Simulation summary

Formula & Case & Theory & Ionization potential [eV] \\
\hline
ScSe$_2$ & Ti$_\text{Sc}$ center in a sheet, substituted fraction x = 1/12 & DFT-r2SCAN & 5.74 \\